MACE-MPA-0 (machine-learned potential) predicts that Sc4CSe3 (Cmmm, orthorhombic) (remark: without LO-TO splitting) has an ω_max(Γ) of 416 cm-1.
HSE06+D3 predicts that H3OCl (R3m, rhombohedral) has a calculated E_gap of 6.85 eV.
r2SCAN meta-GGA predicts that HfZrN2O (I4mm) (+1.5% uniaxial strain along [110]) has an atomic volume of 17.6 A^3/atom.
RPA@r2SCAN gives HfFeIrTl (F-43m) a heat of formation of -0.14 eV per atom.
DFT (PBEsol) gives ScZr4Cd (Cmmm, orthorhombic) (same cell size and shape as ScZr4In) (remark: without LO-TO splitting) an ω_max(Γ) of 194 cm-1.
r2SCAN meta-GGA predicts that Cs2HfI6 (Fm-3m, cubic) has a calculated E_gap of 2.51 eV.
HSE06 hybrid DFT gives YZr4O9 (P1, triclinic) (at p = 7.5 GPa) a calculated E_gap of 0.00 eV.
DD-RSH-CAM gives Be2SbN3 (Cmc2_1, orthorhombic) a calculated E_gap of 3.57 eV.
HSE06 hybrid DFT gives Ta5Fe (P4/mmm, tetragonal) ((100) in-plane biaxial strain of +2.4%) an atomic volume of 17.5 A^3/atom.
HSE06 hybrid DFT predicts that Ta2CuCS2 (P3m1, trigonal) has a density of states within about 0.2 eV of the Fermi energy of 0.162 states/eV per atom.
HSE06 hybrid DFT gives K2AgSbO4 (I-4) (-1% biaxial strain in the (001) plane) a calculated E_gap of 2.52 eV.
r2SCAN meta-GGA gives TiSi3C4 (P-4m2, tetragonal) (at p = 16 GPa) (remark: doubtful: two programs disagree under PBEsol) an average lattice thermal conductivity at 300 K of 143.1 W m-1 K-1, a lattice thermal conductivity perpendicular to the c axis at 300 K of 184.8 W m-1 K-1 and a mean phonon thermal conductivity κ_ph at 300 K, excluding phonon-isotope scattering of 163.1 W m-1 K-1.
SevenNet-l3i5 (machine-learned potential) gives hexagonal Pd2Ge (P-62m) (+1.8% shear strain between [0001] and [11-20]) a strain energy of 0.723 meV per atom and a shearing stress (τ) of 0.830 GPa.
HSE06 hybrid DFT predicts that Lu3AgO6 (P-1, triclinic) has an atomic volume of 12.9 A^3/atom.
Stillinger-Weber (force field) predicts that Zn4SSe2Te (Pmm2, orthorhombic) has a lowest optical phonon frequency at Γ (imaginary shown as negative) of 68.99 cm-1.
WC gives Mg2HgZnS4 (P3m1, trigonal) (at p = 4 GPa) a calculated E_gap of 1.23 eV.